Calculated properties

O-precovered Ru(0001) (θ = 0.25 ML, hcp hollows, 2×2 structure), reaction Ru(tmm)(CO)3 → C7H5O3Ru* + H* (by C-H scission, on the surface's metal atoms; Ru(tmm)(CO)3 = tricarbonyl(trimethylenemethane)ruthenium), 1.01 nm² periodic slab, gas held at 10 Pa by transition-state theory on optB88-vdW//r²SCAN+rVV10 (remark: r2SCAN+rVV10 missed its lab check on sticking probabilities; assumes that the H is carried off) -> log10 of the net turnover frequency in s⁻¹ at 150 °C, neglecting competing reactions 2.5, log10 of the net turnover frequency in s⁻¹ at 250 °C, neglecting competing reactions 4.1, log10 of the net turnover frequency in s⁻¹ at 350 °C, neglecting competing reactions 4.1, log10 of the net turnover frequency in s⁻¹ at 450 °C, neglecting competing reactions 4.1
amorphous SiO2 with 4.1 OH per nm², reaction O-H* + HfCp(NMe2)3 → O-Hf(C5H5)(NMe2)2* + HNMe2 (HfCp(NMe2)3 = (cyclopentadienyl)tris(dimethylamido)hafnium) at a full inhibitor layer of butyl(dimethylamino)dimethylsilane (bound by SiMe2(nBu)(NMe2) + H* → SiC6H15* + C2H7N; 2.1 per nm²), 1.45 nm² cell, gas at 10 Pa by transition-state theory on ωB97M-V//r²SCAN+rVV10 (remark: not checked against measurements; a spectator ligand has slipped on or left its metal; an unconfirmed saddle; one patch of a glass that a learned potential made; the separated products may be too high; the slab has a lower form; with estimated vibrations) -> log10 of the net turnover frequency in s⁻¹ at 150 °C, neglecting competing reactions -5.5, log10 of the net turnover frequency in s⁻¹ at 250 °C, neglecting competing reactions -5.3, log10 of the net turnover frequency in s⁻¹ at 350 °C, neglecting competing reactions -5.2
clean (110) surface of tungsten, reaction [C2H3O2]* + WCl5 → Cl* + [C2H3O2]WCl4* at a full inhibitor layer of acetic acid (bound by AcOH → C2H3O2* + ½ H2; 7.4 per nm²), 1.48 nm² periodic slab, gas held at 10 Pa by transition-state theory on rev-vdW-DF2//r²SCAN+rVV10 (remark: not checked against measurements; from a constrained structure, not a true saddle; the adsorbed precursor is ionized, so this holds only at about one per cell; the final products' energy is unknown; with estimated vibrations) -> log10 of the net turnover frequency in s⁻¹ at 250 °C, neglecting competing reactions -32.6, log10 of the net turnover frequency in s⁻¹ at 400 °C, neglecting competing reactions -25.5, log10 of the net turnover frequency in s⁻¹ at 550 °C, neglecting competing reactions -20.9
amorphous Ta<sub>2</sub>O<sub>5</sub> with 4.7 OH/nm², reaction [C2H5O]* + MoO2Cl2 → Cl* + [C2H5O]MoO2Cl at a full inhibitor layer of ethanol (bound by EtOH + OH* → C2H5O* + H2O; 4.7 per nm²), 1.27 nm² periodic slab, gas held at 10 Pa by transition-state theory on r²SCAN+rVV10 (remark: not checked against measurements; from a constrained structure, not a true saddle; one patch of a glass that a learned potential made; the adsorbed product is only the whole precursor, with a bridging ligand; the products lie above the transition state; the slab has a lower form; with estimated vibrations) -> log10 of the net turnover frequency in s⁻¹ at 250 °C, neglecting competing reactions 3.5, log10 of the net turnover frequency in s⁻¹ at 400 °C, neglecting competing reactions 2.5, log10 of the net turnover frequency in s⁻¹ at 550 °C, neglecting competing reactions 1.7
clean (110) surface of molybdenum, reaction SiH2(NEt2)2 → SiH(NEt2)2* + H* (SiH2(NEt2)2 = bis(diethylamino)silane) at a full inhibitor layer of (dimethylamino)trimethylsilane (bound by SiMe3(NMe2) → SiC5H14N* + ½ H2; 2.0 per nm²), 1.54 nm² periodic slab, gas held at 10 Pa by transition-state theory on rev-vdW-DF2//r²SCAN+rVV10 (remark: not checked against measurements; from a constrained structure, not a true saddle; the inhibitors move aside, over an unknown barrier; the top may be a constrained point on the way into the layer; with estimated vibrations) -> log10 of the net turnover frequency in s⁻¹ at 150 °C, neglecting competing reactions -6.9, log10 of the net turnover frequency in s⁻¹ at 250 °C, neglecting competing reactions -6.2, log10 of the net turnover frequency in s⁻¹ at 350 °C, neglecting competing reactions -5.6
amorphous Al<sub>2</sub>O<sub>3</sub> with 7.2 OH/nm², reaction MoCl5 → MoCl4* + Cl* at a full inhibitor layer of trichloro(propyl)silane (bound by Si(nPr)Cl3 + H* → SiC3H7Cl2* + HCl; 2.7 per nm²), less one molecule per cell,, 1.11 nm² periodic slab, gas held at 10 Pa by transition-state theory on r²SCAN+rVV10 (remark: not checked against measurements; one patch of a glass that a learned potential made; the product can fall back, so it assumes a further step that takes 1 s; the slab has a lower form; with estimated vibrations) -> log10 of the net turnover frequency in s⁻¹ at 250 °C, neglecting competing reactions -9.2, log10 of the net turnover frequency in s⁻¹ at 400 °C, neglecting competing reactions -10.2, log10 of the net turnover frequency in s⁻¹ at 550 °C, neglecting competing reactions -10.8
amorphous HfO<sub>2</sub> with 6.7 OH/nm², reaction O-H* + Hf(NMe2)4 → O-Hf(NMe2)3* + HNMe2 (Hf(NMe2)4 = tetrakis(dimethylamido)hafnium) at a full inhibitor layer of methanethiol (bound by MeSH + OH* → CH3S* + H2O; 3.3 per nm²), 1.19 nm² periodic slab, gas held at 10 Pa by transition-state theory on HSE06-D3(BJ)//r²SCAN+rVV10 (remark: not checked against measurements; from a constrained structure, not a true saddle; one patch of a glass that a learned potential made; with estimated vibrations) -> log10 of the net turnover frequency in s⁻¹ at 150 °C, neglecting competing reactions 4.1, log10 of the net turnover frequency in s⁻¹ at 250 °C, neglecting competing reactions 4.1, log10 of the net turnover frequency in s⁻¹ at 350 °C, neglecting competing reactions 4.0
AlN(0001) with 3/4 ML NH<sub>2</sub> and 1/4 ML NH<sub>3</sub> on the top-layer Al atoms, reaction N-H* + Hf(MeCp)2Me2 → N-Hf(MeCp)2Me* + CH4 (with that N pulled off the surface in the product's settled form, so that the unit has no bond to the surface; Hf(MeCp)2Me2 = dimethylbis(methylcyclopentadienyl)hafnium), 1.00 nm² periodic slab, gas held at 10 Pa by transition-state theory on r²SCAN+rVV10 (remark: this method missed its lab check on sticking probabilities; a product has no bond to the surface, and might desorb; the polar slab has an unscreened field; the saddle covers only part of the step) -> log10 of the net turnover frequency in s⁻¹ at 150 °C, neglecting competing reactions -19.0, log10 of the net turnover frequency in s⁻¹ at 250 °C, neglecting competing reactions -15.8, log10 of the net turnover frequency in s⁻¹ at 350 °C, neglecting competing reactions -13.6, log10 of the net turnover frequency in s⁻¹ at 450 °C, neglecting competing reactions -12.0
clean (100)-oriented TiN surface, reaction [C2H3O2]* + Hf(NMe2)4 → NMe2* + [C2H3O2]Hf(NMe2)3* (Hf(NMe2)4 = tetrakis(dimethylamido)hafnium) at a full inhibitor layer of acetic acid (bound by AcOH → C2H3O2* + ½ H2; 5.6 per nm²), 1.78 nm² periodic slab, gas held at 10 Pa by transition-state theory on r²SCAN+rVV10 (remark: not checked against measurements; from a constrained structure, not a true saddle; its electronic state is in doubt; the final products' energy is unknown; with estimated vibrations) -> log10 of the net turnover frequency in s⁻¹ at 150 °C, neglecting competing reactions -39.4, log10 of the net turnover frequency in s⁻¹ at 250 °C, neglecting competing reactions -33.3, log10 of the net turnover frequency in s⁻¹ at 350 °C, neglecting competing reactions -29.1
NH<sub>2</sub>/NH-terminated amorphous Si<sub>3</sub>N<sub>4</sub> (4.3 NH<sub>2</sub>/nm², 4.3 NH/nm²), reaction [C2H3O2]* + Ru(dmpd)2 → dmpd* + [C2H3O2]Ru(dmpd) (Ru(dmpd)2 = bis(2,4-dimethylpentadienyl)ruthenium) at a full inhibitor layer of acetic acid (bound by AcOH + NH2* → C2H3O2* + NH3; 4.3 per nm²), less one molecule per cell,, 1.16 nm² periodic slab, gas held at 10 Pa by transition-state theory on r²SCAN+rVV10 (remark: not checked against measurements; from a constrained structure, not a true saddle; its edge-sharing tetrahedra may be unusually reactive; one patch of a glass that a learned potential made; the final products' energy is unknown; the slab has a lower form; with estimated vibrations) -> log10 of the net turnover frequency in s⁻¹ at 150 °C, neglecting competing reactions -46.5, log10 of the net turnover frequency in s⁻¹ at 250 °C, neglecting competing reactions -38.0, log10 of the net turnover frequency in s⁻¹ at 350 °C, neglecting competing reactions -32.3
amorphous MoO<sub>3</sub> slab with a surface OH density of 4.1 per nm², modeling the native oxide on molybdenum, reaction O-H* + HfCl4 → O-HfCl3* + HCl at a full inhibitor layer of (dimethylamino)trimethylsilane (bound by SiMe3(NMe2) + H* → SiC3H9* + C2H7N; 2.7 per nm²), 1.46 nm² periodic slab, gas held at 10 Pa by transition-state theory on ωB97M-V//r²SCAN+rVV10 (remark: not checked against measurements; a surface atom is drawn up, over an unknown barrier; from a constrained structure, not a true saddle; one patch of a glass that a learned potential made; the products lie above the transition state; with estimated vibrations) -> log10 of the net turnover frequency in s⁻¹ at 150 °C, neglecting competing reactions 2.6, log10 of the net turnover frequency in s⁻¹ at 250 °C, neglecting competing reactions 2.6, log10 of the net turnover frequency in s⁻¹ at 350 °C, neglecting competing reactions 2.5
bare NiSi(010), in the setting Pnma, whose b is the shortest axis, reaction [C6H5N]H* + HfCl4 → [C6H5N]HfCl3* + HCl at a full inhibitor layer of aniline (bound by aniline → C6H6N* + H*; 2.7 per nm²), 1.13 nm² cell, gas at 10 Pa by transition-state theory on optB88-vdW//r²SCAN+rVV10 (remark: not checked against measurements; from a constrained structure, not a true saddle; other bonds change too; the slab has a lower form; with estimated vibrations) -> log10 of the net turnover frequency in s⁻¹ at 150 °C, neglecting competing reactions -11.4, log10 of the net turnover frequency in s⁻¹ at 250 °C, neglecting competing reactions -9.3, log10 of the net turnover frequency in s⁻¹ at 350 °C, neglecting competing reactions -8.0
Si(100)-(2×1), with one H on each dimer atom, reaction Hacac → acac* + H* (by O-H scission, opening one of the surface's Si-Si bonds; Hacac = acetylacetone (enol)), 1.18 nm² cell, gas at 10 Pa by transition-state theory on optB88-vdW//r²SCAN+rVV10 (remark: r2SCAN+rVV10 missed its lab check on sticking probabilities; the product can fall back, so it assumes a further step that takes 1 s; the saddle may be that of another motion; with estimated vibrations) -> log10 of the net turnover frequency in s⁻¹ at 150 °C, neglecting competing reactions -10.6, log10 of the net turnover frequency in s⁻¹ at 250 °C, neglecting competing reactions -8.7, log10 of the net turnover frequency in s⁻¹ at 350 °C, neglecting competing reactions -8.0, log10 of the net turnover frequency in s⁻¹ at 450 °C, neglecting competing reactions -8.7
clean (111) surface of copper, reaction HfCl4 → HfCl3* + Cl* at a full inhibitor layer of acetylacetone (enol) (bound by Hacac → C5H7O2* + ½ H2; 2.7 per nm²), 1.48 nm² periodic slab, gas held at 10 Pa by transition-state theory on r²SCAN+rVV10 (remark: not checked against measurements; the inhibitors move aside, over an unknown barrier; with estimated vibrations) -> log10 of the net turnover frequency in s⁻¹ at 150 °C, neglecting competing reactions 4.2, log10 of the net turnover frequency in s⁻¹ at 250 °C, neglecting competing reactions 4.1, log10 of the net turnover frequency in s⁻¹ at 350 °C, neglecting competing reactions 4.1
Si0.5Ge0.5(100)-(2×1), with one H on each dimer atom, reaction Si-H* + PH3 → Si-PH2* + H2, 1.22 nm² cell, gas at 10 Pa by transition-state theory on HSE06-D3(BJ)//r²SCAN+rVV10 (remark: r2SCAN+rVV10 missed its lab check on sticking probabilities; one random arrangement of the alloy; with estimated vibrations) -> log10 of the net turnover frequency in s⁻¹ at 150 °C, neglecting competing reactions -20.3, log10 of the net turnover frequency in s⁻¹ at 250 °C, neglecting competing reactions -16.2, log10 of the net turnover frequency in s⁻¹ at 350 °C, neglecting competing reactions -13.4, log10 of the net turnover frequency in s⁻¹ at 450 °C, neglecting competing reactions -11.4
amorphous Si2N2O with 1.7 NH2, 3.4 OH and 3.4 NH per nm², reaction MoF6 → MoF5* + F* (opening one of the surface's Si-N bonds), 1.18 nm² cell, gas at 10 Pa by transition-state theory on HSE06-D3(BJ)//r²SCAN+rVV10 (remark: r2SCAN+rVV10 missed its lab check on sticking probabilities; a higher saddle may lie on the way; includes a surface proton's move; its edge-sharing tetrahedra may be unusually reactive; one patch of a glass that a learned potential made; the slab has a lower form; with estimated vibrations) -> log10 of the net turnover frequency in s⁻¹ at 150 °C, neglecting competing reactions -7.7, log10 of the net turnover frequency in s⁻¹ at 250 °C, neglecting competing reactions -6.5, log10 of the net turnover frequency in s⁻¹ at 350 °C, neglecting competing reactions -5.7, log10 of the net turnover frequency in s⁻¹ at 450 °C, neglecting competing reactions -5.1